Computed values

When the 13 non-hydroxyl O atoms (those within 4 Å of the defect) at interstitial H (charge +1; as a hydroxyl; nearest metals Zn at 2.4 Å, Zn at 2.5 Å, Zn at 2.6 Å, Ga at 2.6 Å and In at 2.6 Å) in a-InGaZnO4 cooled at a rate of 270 × 10¹² K/s is calculated with DFT-r2SCAN (remark: not checked against measurements; a learned potential made the glass; without the cell's charged background, about 0.2 eV higher per unit of positive charge), the mean initial-state O 1s binding-energy shift (relative to the same atoms without the defect) is 0.06 eV.